an O adlayer on a monolayer Zn film on the Re(0001) substrate was studied in HSE06 (VASP), where its O adsorption energy at 1/4 ML coverage equals -1.89 eV and its work-function change Δφ at 1/4 monolayer equals 0.33 eV.